r2SCAN predicts that Si at the Ga position (Si(Ga)) in AlInGaPSb2 [No. 4] (substituted fraction x = 1/4) has a unit-cell parameter a of 6.097 Å, a b-axis length of 6.084 Å, a unit-cell parameter c of 9.526 Å, an average bond length at the dopant site (4 nearest neighbors) of 2.624 Å and a lattice volume change on a per-atom basis of 0.560 %.

PBEsol gives the (110) surface of tetragonal GeS2 [I-42d] (9.8 Å film) an ionisation energy of 6.6 eV.